DFT results

With DFT-r2SCAN, we obtain for hexagonal CaMg6Zr (P-6m2) a Zr 4d orbital occupancy per atom of 4.0 and a centroid of the occupied Zr 4d PDOS (EF = 0) of -0.93 eV.
With DFT-r2SCAN, we obtain for Sr2Mg3Ag2 (C2/m) an Ag 4d orbital occupancy per atom of 9.9 and a centroid of the occupied Ag 4d PDOS (EF = 0) of -5.17 eV.
With DFT-r2SCAN, we obtain for tetragonal Ba2MgIn3Sn4 (P-4m2) a Sn 5s orbital occupancy per atom of 1.5, a centroid of the occupied Sn 5s PDOS (EF = 0) of -7.42 eV, a Sn 5p orbital occupancy per atom of 3.1 and a centroid of the occupied Sn 5p PDOS (EF = 0) of -2.69 eV.
With DFT-r2SCAN, we obtain for monoclinic Lu2WO6 (P2/c) an O 2p orbital occupancy per atom of 4.9 and an O 2p-band center vs. VBM (occupied states) of -2.32 eV.
With DFT-r2SCAN, we obtain for Hf2AuZn (P4/mmm) a Hf 5d orbital occupancy per atom of 3.3, a centroid of the occupied Hf 5d PDOS (EF = 0) of -2.19 eV, an Au 5d orbital occupancy per atom of 9.5, a centroid of the occupied Au 5d PDOS (EF = 0) of -5.42 eV, a Zn 3d orbital occupancy per atom of 9.9 and a centroid of the occupied Zn 3d PDOS (EF = 0) of -7.36 eV.
With DFT-r2SCAN, we obtain for tetragonal YPd2Ag (P4/mmm) an Y 4d orbital occupancy per atom of 2.0, a centroid of the occupied Y 4d PDOS (EF = 0) of -3.85 eV, a Pd 4d orbital occupancy per atom of 9.3, a centroid of the occupied Pd 4d PDOS (EF = 0) of -3.83 eV, an Ag 4d orbital occupancy per atom of 9.7 and a centroid of the occupied Ag 4d PDOS (EF = 0) of -5.93 eV.
Calculations on Nb3NiAl3Si2 (P-62m) with DFT-r2SCAN yield a Si 3p orbital occupancy per atom of 2.8 and a centroid of the occupied Si 3p PDOS (EF = 0) of -4.25 eV.
With r2SCAN+U, we obtain for K4PaU3O12 (Im-3m) a U 6d orbital occupancy per atom of 1.6, a U 6d-band center vs. VBM (occupied states) of -3.73 eV, a U 5f orbital occupancy per atom of 2.5, a U 5f-band center vs. VBM (occupied states) of -1.49 eV, an O 2p orbital occupancy per atom of 4.7 and an O 2p-band center vs. VBM (occupied states) of -2.77 eV.
Calculations on tetragonal Y2CrPt4Ge3 (P-4m2) with DFT-r2SCAN yield an Y 4d orbital occupancy per atom of 2.0, a centroid of the occupied Y 4d PDOS (EF = 0) of -2.78 eV, a Cr 3d orbital occupancy per atom of 4.9, a centroid of the occupied Cr 3d PDOS (EF = 0) of -1.94 eV, a Pt 5d orbital occupancy per atom of 9.0 and a centroid of the occupied Pt 5d PDOS (EF = 0) of -4.10 eV.
With DFT-r2SCAN, we obtain for tetragonal Ni14AlSb (P4/mmm) a Sb 5p orbital occupancy per atom of 3.5 and a centroid of the occupied Sb 5p PDOS (EF = 0) of -5.61 eV.
With DFT-r2SCAN, we obtain for rhombohedral LaBN2 (R-3c) a N 2p orbital occupancy per atom of 4.0 and a N 2p-band center vs. VBM (occupied states) of -2.41 eV.
With DFT-r2SCAN, we obtain for monoclinic Y4Pt5Cu (C2/m) an Y 4d orbital occupancy per atom of 2.0, a centroid of the occupied Y 4d PDOS (EF = 0) of -2.92 eV, a Pt 5d orbital occupancy per atom of 9.1, a centroid of the occupied Pt 5d PDOS (EF = 0) of -3.38 eV, a Cu 3d orbital occupancy per atom of 9.7 and a centroid of the occupied Cu 3d PDOS (EF = 0) of -2.77 eV.
With DFT-r2SCAN, we obtain for tetragonal CrPd3 (I4/mmm) a Cr 3d orbital occupancy per atom of 4.8, a centroid of the occupied Cr 3d PDOS (EF = 0) of -1.83 eV, a Pd 4d orbital occupancy per atom of 9.3 and a centroid of the occupied Pd 4d PDOS (EF = 0) of -2.80 eV.
Calculations on monoclinic Cu3ZnF8 (Cm) with r2SCAN+U yield a Cu 3d orbital occupancy per atom of 9.1, a Cu 3d-band center vs. VBM (occupied states) of -2.91 eV, a Zn 3d orbital occupancy per atom of 10, a Zn 3d-band center vs. VBM (occupied states) of -3.56 eV, a F 2p orbital occupancy per atom of 5.7 and a F 2p-band center vs. VBM (occupied states) of -3.15 eV.
Calculations on orthorhombic La4Mg5Sn6 (Cmc21) with DFT-r2SCAN yield a Sn 5p orbital occupancy per atom of 3.5 and a centroid of the occupied Sn 5p PDOS (EF = 0) of -1.98 eV.
Calculations on triclinic AgH3C5O3S (P-1) with DFT-r2SCAN yield an Ag 4d orbital occupancy per atom of 9.8, an Ag 4d-band center vs. VBM (occupied states) of -1.76 eV, a H 1s orbital occupancy per atom of 0.7, a H 1s-band center vs. VBM (occupied states) of -6.09 eV, a C 2p orbital occupancy per atom of 2.9 and a C 2p-band center vs. VBM (occupied states) of -5.10 eV.
Calculations on K6Na3GaSb4 (P63/mmc) with r2SCAN+rVV10 yield a K 3p orbital occupancy per atom of 6.0, a K 3p-band center vs. VBM (occupied states) of -14.73 eV, a Ga 4s orbital occupancy per atom of 1.2, a Ga 4s-band center vs. VBM (occupied states) of -6.37 eV, a Ga 4p orbital occupancy per atom of 2.2 and a Sb 5s orbital occupancy per atom of 1.7.
Calculations on tetragonal Fr3LaBr6 (P42/m) with r2SCAN+rVV10 yield a La 5d orbital occupancy per atom of 1.7, a La 4f orbital occupancy per atom of 0.2, a La 4f-band center vs. VBM (occupied states) of -0.46 eV, a Br 4p orbital occupancy per atom of 5.6 and a Br 4p-band center vs. VBM (occupied states) of -0.78 eV.
With r2SCAN+rVV10, we obtain for monoclinic C4H9N7 (P21/m) a C 2p orbital occupancy per atom of 2.8, a C 2p-band center vs. VBM (occupied states) of -3.91 eV, a H 1s orbital occupancy per atom of 0.6, a H 1s-band center vs. VBM (occupied states) of -5.76 eV, a N 2p orbital occupancy per atom of 3.5 and a N 2p-band center vs. VBM (occupied states) of -3.77 eV.
With r2SCAN+rVV10, we obtain for triclinic C13H12CuN2O8 (P-1) a C 2p orbital occupancy per atom of 2.5, a C 2p-band center vs. VBM (occupied states) of -5.47 eV, an O 2p orbital occupancy per atom of 4.8 and an O 2p-band center vs. VBM (occupied states) of -3.83 eV.
Calculations on tetragonal CaHfNbIr2 (I-4m2) with DFT-r2SCAN yield a Hf 5d orbital occupancy per atom of 3.1, a centroid of the occupied Hf 5d PDOS (EF = 0) of -2.61 eV, a Nb 4d orbital occupancy per atom of 4.3, a centroid of the occupied Nb 4d PDOS (EF = 0) of -2.46 eV, an Ir 5d orbital occupancy per atom of 8.0 and a centroid of the occupied Ir 5d PDOS (EF = 0) of -3.27 eV.
Calculations on orthorhombic YCuMgSe3 (Cmcm) with DFT-r2SCAN yield an Y 4d orbital occupancy per atom of 1.9, a Cu 3d orbital occupancy per atom of 9.7, a Cu 3d-band center vs. VBM (occupied states) of -2.20 eV, a Se 4p orbital occupancy per atom of 4.9 and a Se 4p-band center vs. VBM (occupied states) of -3.13 eV.
Calculations on trigonal Zr2CoCuGe2 (P3m1) with DFT-r2SCAN yield a Zr 4d orbital occupancy per atom of 3.2, a centroid of the occupied Zr 4d PDOS (EF = 0) of -2.96 eV, a Co 3d orbital occupancy per atom of 7.9, a centroid of the occupied Co 3d PDOS (EF = 0) of -2.08 eV, a Cu 3d orbital occupancy per atom of 9.7 and a centroid of the occupied Cu 3d PDOS (EF = 0) of -4.22 eV.
With DFT-r2SCAN, we obtain for ThRu3Si2 (P6/mmm) a Th 6d orbital occupancy per atom of 2.6, a centroid of the occupied Th 6d PDOS (EF = 0) of -2.60 eV, a Th 5f orbital occupancy per atom of 0.6, a centroid of the occupied Th 5f PDOS (EF = 0) of -1.67 eV, a Ru 4d orbital occupancy per atom of 7.5 and a centroid of the occupied Ru 4d PDOS (EF = 0) of -2.45 eV.
Calculations on sulvanite-type Cu3TaS4 with DFT-r2SCAN yield a Cu 3d orbital occupancy per atom of 9.7, a Cu 3d-band center vs. VBM (occupied states) of -2.07 eV, a Ta 5d orbital occupancy per atom of 4.0, a S 3p orbital occupancy per atom of 4.6 and a S 3p-band center vs. VBM (occupied states) of -3.58 eV.
With DFT-r2SCAN, we obtain for triclinic RbLuP2S6 (P-1) a S 3p orbital occupancy per atom of 4.6 and a S 3p-band center vs. VBM (occupied states) of -2.07 eV.
With r2SCAN+rVV10, we obtain for triclinic BAsO3 (P-1) a B 2p orbital occupancy per atom of 1.0, a B 2p-band center vs. VBM (occupied states) of -5.32 eV, an As 4s orbital occupancy per atom of 1.4, an As 4s-band center vs. VBM (occupied states) of -7.21 eV, an As 4p orbital occupancy per atom of 1.7 and an As 4p-band center vs. VBM (occupied states) of -4.12 eV.
With DFT-r2SCAN, we obtain for tetragonal EuGdMg2 (P4/mmm) a Eu 5d orbital occupancy per atom of 2.0, a centroid of the occupied Eu 5d PDOS (EF = 0) of -1.30 eV, a Eu 4f orbital occupancy per atom of 6.9, a centroid of the occupied Eu 4f PDOS (EF = 0) of -0.46 eV, a Gd 5d orbital occupancy per atom of 2.6 and a centroid of the occupied Gd 5d PDOS (EF = 0) of -1.18 eV.
With DFT-r2SCAN, we obtain for orthorhombic BaSrCuGe2Si (Fmmm) a Ge 4p orbital occupancy per atom of 3.5, a centroid of the occupied Ge 4p PDOS (EF = 0) of -2.45 eV, a Si 3p orbital occupancy per atom of 3.4 and a centroid of the occupied Si 3p PDOS (EF = 0) of -2.62 eV.
Calculations on Cu5Zn3 (Cmmm) with DFT-r2SCAN yield a Cu 3d orbital occupancy per atom of 9.8, a centroid of the occupied Cu 3d PDOS (EF = 0) of -3.30 eV, a Zn 3d orbital occupancy per atom of 10 and a centroid of the occupied Zn 3d PDOS (EF = 0) of -7.79 eV.
With DFT-r2SCAN, we obtain for orthorhombic Rh3Si (Pnma) a Rh 4d orbital occupancy per atom of 8.3, a centroid of the occupied Rh 4d PDOS (EF = 0) of -3.00 eV, a Si 3p orbital occupancy per atom of 2.6 and a centroid of the occupied Si 3p PDOS (EF = 0) of -4.76 eV.
With r2SCAN+rVV10, we obtain for ramanite-(Cs) (CsB5O6(OH)4·2H2O) an O 2p orbital occupancy per atom of 4.9 and an O 2p-band center vs. VBM (occupied states) of -2.74 eV.